DFT results

Ag2ZnSiTe4 (I-4), Zn vacancy, in the growth that favours it most
functional: r2SCAN+rVV10 with HSE06 band edges
remark: further charges may be stable
formation energy for EF in the middle of the band gap: -0.01 eV

MgBeSn2As4 (I-4), V on Sn's site, site 2d at 0 0.5 0.75, in the growth that favours it most
functional: r2SCAN+rVV10 with HSE06 band edges
formation energy for EF in the middle of the band gap: 1.51 eV

Cs2LiScCl6 (R-3m, #166), Gd substitutional on Li (GdLi)
functional: r2SCAN+rVV10 with HSE06 band edges
remark: further charges may be stable; 4f levels left out
E(2+/1+) - E_VBM: 3.63 eV
E_CBM - E(2+/1+): 1.78 eV
E(1+/0) - E_VBM: 4.66 eV
E_CBM - E(1+/0): 0.75 eV

AgBiFe2O6(O2) (P1, #1), (111) slab, top layer O, then a half layer of O and FeO, from the bulk band edges
functional: DFT-HSE06
ionization energy: 6.17 eV

LaScF6 (Fm-3m, #225), (110) slab, top layer 2 F, then LaScF2
functional: DFT-r2SCAN
surface energy γ: 1.06 J/m2

BaMg(CO3)2 (R-3, #148), O self-interstitial (O_{i})
functional: r2SCAN with HSE06 band edges
remark: further charges may be stable
E(0/2-) - E_VBM: 2.60 eV
E_CBM - E(0/2-): 3.65 eV

Sr3CoIrO6 (R-3c, #167), (01-12) slab, top layer a half layer of O, then SrCo, O, O and Sr and, on the other side, top layer O, then a half layer of O and Sr
functional: DFT-r2SCAN
average surface energy of the two slab faces: 1.22 J/m2
mean direction-averaged surface stress (tensile positive): 0.3 N/m

AgTe2Se (I4mm), (110) surface, ending in AgTe2Se over AgTe2Se
functional: r2SCAN+rVV10
surface energy γ: 0.36 J/m2

CoMnO3 (R-3), (10-14) surface, ending in O over 2 O, from the bulk band edges
functional: DFT-HSE06
EA: 4.87 eV

Ga3O3(PO4) (R3m, #160), O self-interstitial (O_{i})
functional: r2SCAN with HSE06 band edges
zero-phonon line for hole capture in charge state -1: 2.93 eV
relaxation energy for hole capture in charge state -1: 2.33 eV

RbZr2(PO4)3 (R-3c, #167), C substitutional on O (CO), 36f position, fractional coordinates 0.05, 0.21, 0.2, synthesis conditions most favouring the defect
functional: r2SCAN with HSE06 band edges
remark: further charges may be stable
formation energy for EF in the middle of the band gap: 4.42 eV

Ca5O4(OH)2 (P-3m1, #164)
functional: r2SCAN+rVV10
convex hull distance ΔE_hull: 18 meV atom⁻¹
E_coh: 5.32 eV/atom
ρ_calc: 3.04 g/cm^3